DFT results

crystal & space group & theory & result \\
\hline
MgFeO4 & Cmcm & Boltzmann equation in r²SCAN & off-diagonal share of the lattice thermal conductivity at 300 K from r2SCAN Boltzmann transport 3.74 %; average phonon linewidth-to-frequency ratio at 300 K from the Boltzmann transport equation with r2SCAN 1.71 % \\
orthorhombic InAlN$_2$ & Pna2$_1$ & G0W0 from r²SCAN, with spin-orbit coupling where it matters, at 300 K & DOS mass of holes m$_{dh}$ from G0W0 quasiparticle bands 2.61 m₀ \\